First-principles data

rev-vdW-DF2 run on reaction Ru(cymene)(chd)* → Ru(cyclo[C(CH(CH3)2)CHCHC(CH2)CHCH])(chd)* + H* on Ru(0001) precovered with 0.6 cymene per nm², 1.59 nm² cell, chd: 1,3-cyclohexadiene, cymene: p-cymene finished: transition-state C–H bond length for the bond being broken = 1.41 angstrom, magnitude of the TS imaginary frequency with the slab atoms held fixed = 813 1/cm, q_Bader(ads) at the TS = -0.30 e, zero-point energy contribution to the forward activation barrier = -0.11 eV